Computed values

r²SCAN ΔSCF run on amorphous In-Ga-Zn oxide (In:Ga:Zn = 1:3:6), nearest metal to an H on metal at an O vacancy holding one H (charge +1) (remark: not checked against measurements; a learned potential made the glass; without the cell's charged background, about 0.2 eV higher per unit of positive charge; some sites include a lasting rearrangement of the glass) finished: Ga 2p XPS binding-energy shift from the element's average in the defect-free film (mean over 13 Ga-occupied sites) = 0.18 eV, lowest Ga 2p chemical shift from the mean gallium binding energy in the defect-free film (13 sites where the atom is gallium) = -0.19 eV, Ga 2p core-level shift (CLS) from the mean Ga 2p BE of the defect-free film, maximum across the 13 sites that are Ga = 0.54 eV, Zn 2p XPS binding-energy shift from the element's average in the defect-free film (mean over 9 Zn-occupied sites) = 0.45 eV, lowest Zn 2p chemical shift from the mean zinc binding energy in the defect-free film (9 sites where the atom is zinc) = 0.14 eV, Zn 2p core-level shift (CLS) from the mean Zn 2p BE of the defect-free film, maximum across the 9 sites that are Zn = 0.70 eV